amorphous In-Ga-Zn oxide (In:Ga:Zn = 2:3:1), Ga atom (neighbours O at 1.87, 1.96, 1.97, 1.98 and 2.05 Å; nearest metal In at 3.04 Å; 3.98 Å from the defect) at an O vacancy (charge +2; the missing O was bonded to 4 In; nearest metals In at 2.0 Å, In at 2.3 Å, In at 2.3 Å, In at 2.4 Å and Ga at 3.8 Å) by r²SCAN (remark: not checked against measurements; a learned potential made the glass; includes a lasting rearrangement of the glass; without the cell's charged background, about 0.2 eV higher per unit of positive charge; with the core hole its sign may differ) -> initial-state Ga 1s binding-energy shift (relative to its element's mean in the defect-free film) 0.43 eV, initial-state Ga 1s binding-energy shift (relative to the same atom without the defect) 0.44 eV
amorphous In-Ga oxide (In:Ga = 1:2), Ga atom (bonded to 5 O; to 4 O without the defect; 3.01 Å from the defect) at an O vacancy holding two H (charge 0; as two H on metals; the missing O was bonded to 3 Ga; nearest metals Ga at 1.9 Å, Ga at 2.3 Å, Ga at 2.7 Å, Ga at 3.0 Å and Ga at 3.3 Å) by r²SCAN (remark: not checked against measurements; a learned potential made the glass; includes a lasting rearrangement of the glass; with the core hole its sign may differ) -> initial-state Ga 1s binding-energy shift (relative to its element's mean in the defect-free film) -0.01 eV, initial-state Ga 1s binding-energy shift (relative to the same atom without the defect) -0.15 eV
amorphous In-Ga-Zn oxide (In:Ga:Zn = 1:4:1), Ga atom (bonded to 5 O; to 4 O without the defect; 2.66 Å from the defect) at interstitial H (charge -1; as a hydroxyl; nearest metals Ga at 2.5 Å, Ga at 2.7 Å, In at 2.7 Å, In at 2.7 Å and Zn at 2.8 Å) by r²SCAN (remark: not checked against measurements; a learned potential made the glass; metals trap two of the electrons, and in HSE06 such forms are almost never as stable as charge +1; includes a lasting rearrangement of the glass; without the cell's charged background, about 0.2 eV higher per unit of positive charge; with the core hole its sign may differ) -> initial-state Ga 1s binding-energy shift (relative to its element's mean in the defect-free film) -0.14 eV, initial-state Ga 1s binding-energy shift (relative to the same atom without the defect) -0.31 eV